Na3HgRu4O12 (R3), neutral O vacancy by r²SCAN => M$_{tot}$(with vacancy) − M$_{tot}$(pristine) -0.55 μ_B
hexagonal TiVGaC (P6$_3$mc, hexagonal) by r²SCAN => modulus of elasticity in shear 121 GPa, Young modulus 295 GPa
rhombohedral Ba$_4$Pt$_3$CuAlSi$_3$ (R3, rhombohedral) by r²SCAN => compression modulus 67 GPa
triclinic NiHf$_{11}$O$_{24}$ (P-1, triclinic) by r2SCAN+U => modulus of elasticity in shear 98 GPa, Young modulus 257 GPa
tetragonal V$_4$Mo$_3$Tc(105) surface (I4/mmm, tetragonal) by r²SCAN => E$_{surf}$ 3.3 J m⁻²
trigonal OsC$_3$O$_3$F$_2$ (P3$_1$, trigonal) by r²SCAN => atomic volume 20 Å³/atom
monoclinic Li$_7$Ag$_{32}$AuF$_{40}$(010) surface (P2, monoclinic) by r²SCAN (remark: may be polar) => E$_{surf}$ 0.3 J m⁻²
triclinic CaPtSiO$_5$ (P-1, triclinic), compare: mixture by PBEsol against the same mixture relaxed again => PBEsol energy relative to the mixture of competing phases 47 meV atom⁻¹
rhombohedral CeThO$_4$ (R-3m, rhombohedral) by r2SCAN+rVV10 => modulus of elasticity in shear 87 GPa, Young modulus 229 GPa
tetragonal YZrBi (I4/mmm, tetragonal) by r2SCAN+rVV10 => atomic volume 26 Å³/atom
tetragonal Sr$_4$LaBiTe$_4$ (I4/m, tetragonal) by r2SCAN+rVV10 => magnetization M 0.0 μ_B/atom
Pb2HfSnO6 (R3) by HSE => theoretical E$_g$^dir 4.15 eV, theoretical electronic band gap E$_g$ with SOC included 3.88 eV, ρ$_{calc}$ 9.60 g/cm³
orthorhombic Cd$_2$InAsTe$_2$ (Pmn2$_1$, orthorhombic) by QSGW with the vertex => bandgap E$_g$ (QSGW + vertex) 1.18 eV, E$_g$^dir (QSGW + vertex) 1.18 eV
orthorhombic Y$_2$Pt (Pnma, orthorhombic) by r²SCAN => compression modulus 74 GPa
cubic Ca$_3$SbO(210) surface (Pm-3m, cubic) by r²SCAN => electron work function 3.0 eV
tetragonal Ba$_5$O$_4$(101) surface (I4/m, tetragonal) by r²SCAN => E$_{surf}$ 0.3 J m⁻²